Sn2C3Si3 (P3m1, No. 156)
functional: MACE-MPA-0 (machine-learned potential)
bulk modulus: 94 GPa

zinc-blende Sn0.5Ge0.5
functional: r²SCAN
bulk modulus: 56 GPa

Si8C5Ge3 (Pm)
functional: SevenNet-l3i5 (machine-learned potential)
bulk modulus: 125 GPa

Cs2HfWCl6 (P-3m1, No. 164)
functional: PET-MAD-S 1.6 (machine-learned potential)
bulk modulus: 24 GPa

PdCo5Al6 (C2/m, No. 12)
functional: MACE-MPA-0 (machine-learned potential)
bulk modulus: 182 GPa

Co2Ni2GeSi3 (Pm)
functional: MACE-MPA-0 (machine-learned potential)
bulk modulus: 174 GPa

ordered ZnS0.2Te0.8 (I4/mmm, No. 139)
functional: PET-OMat-S (machine-learned potential)
bulk modulus: 29 GPa

wurtzite ZnO (P63mc, No. 186)
functional: r²SCAN
bulk modulus: 149 GPa
measured: bulk modulus 143.5 GPa (hexagonal, single crystal, 293 K, Reuss value from single-crystal elastic constants)

MnFe2Ni3 (P4/mmm, No. 123)
functional: MEAM (force field)
bulk modulus: 173 GPa

cubic RbPbI3
functional: r²SCAN
bulk modulus: 17 GPa

ordered AlP0.2As0.8 (R3m, No. 160)
functional: PET-MAD-S 1.6 (machine-learned potential)
bulk modulus: 70 GPa

wurtzite SiGe (P63mc)
functional: GFN1-xTB (tight binding)
bulk modulus: 76 GPa